First-principles data

transition-state theory on optB88-vdW//r2SCAN+rVV10 (no better than guessing on published processes) predicts that the initial uptake of (tert-butyl)phosphine with no inhibitor on unpassivated Si(100) with a p(2×2) asymmetric-dimer structure compared to a-SiO$_{2}$ with 4.1 OH sites per square nanometer (P$_{prec}$ = 10 Pa) (remark: r2SCAN+rVV10 missed its lab check on sticking probabilities; first steps on ideal surfaces, not a film's selectivity; one patch of a glass that a learned potential made; the limits are for a further step that takes 1 s or no time; the slab has a lower form; this approach missed its lab check on selectivity; uptake on SiO2 may be too low; uptake on bare Si may be too low) has a lower limit of log₁₀[r$_{uptake}$(bare Si)/r$_{uptake}$(SiO$_{2}$)] at 400 °C of 15.3, a lower limit of log₁₀[r$_{uptake}$(bare Si)/r$_{uptake}$(SiO$_{2}$)] at 500 °C of 12.5, a lower limit of log₁₀[r$_{uptake}$(bare Si)/r$_{uptake}$(SiO$_{2}$)] at 600 °C of 12.2, an upper limit of the log10 uptake rate ratio, bare Si vs. SiO$_{2}$, at 400 °C of 18.7, an upper limit of the log10 uptake rate ratio, bare Si vs. SiO$_{2}$, at 500 °C of 16.9 and an upper limit of the log10 uptake rate ratio, bare Si vs. SiO$_{2}$, at 600 °C of 15.5.